Computed values

Q: What does MS-B86bl give for ZrTi₂Se₃H₃I₃ in #8 (remark: doubtful: it includes the strain energy of another functional's geometry)?
A: The formation energy is -0.74 eV/atom.

Q: What does DFT-LDA give for MgGe3S2Se2 in R-3m (remark: doubtful: it includes the strain energy of another functional's geometry)?
A: The formation energy is -0.55 eV/atom.